Simulation summary

[DFT-r2SCAN] Ti3C in Cm, #8: ρ = 4.56 g/cc, decomposition energy (negative if stable) = 20 meV/atom, E_coh per atom = 5.96 eV/atom, density of states at the Fermi energy = 0.51 per eV per atom
[DFT-r2SCAN] Ti7V6N12 in R-3: formation energy per atom = -1.6 eV/atom
[r2SCAN+rVV10] Rh(BF4)F2 in P-1, #2: formation energy per atom = -2.4 eV/atom
[r2SCAN+U+rVV10] BiNi2TiO6 in R3, #146: cell volume per atom = 11 Å³ per atom
[r2SCAN+U] CuFe2O4 in C2/m, #12: compression modulus = 133 GPa
[DFT-r2SCAN] CuIrO3 in P2/m, #10 (remark: the magnetic order is undecided): net spin moment = 0.0 μB/atom
[DFT-PBEsol] Cu6Co2Al5Se12 in P-4m2: compression modulus = 77 GPa
[DFT-r2SCAN] SrCaCoN2 in C2/m, #12: modulus of rigidity = 26 GPa, Young's modulus = 67 GPa